Calculated properties

| compound | symmetry | theory | result |
|---|---|---|---|
| hexagonal Hf4C2BiSb | P-6m2, No. 187 | r2SCAN meta-GGA | ε_2^inter(3 eV) 12; ε_2^inter(5 eV) 12 |
| tetragonal La2AgZn4In3 | P-4m2, No. 115 | r2SCAN meta-GGA | density of states at the Fermi energy 0.38 per eV per atom |
| monoclinic Ti4Zn5Ga | C2/m, No. 12 | r2SCAN meta-GGA | average Bader volume of Ti 12.0 Å³; average Bader volume of Zn 17.0 Å³; average Bader volume of Ga 19.1 Å³ |
| triclinic C12H26Cl2N6O12Pd | P-1, No. 2 | r2SCAN+rVV10 | energy above the convex hull 561 meV atom⁻¹; energy of cohesion 4.00 eV per atom; crystallographic density D_x 2.05 g cm⁻³ |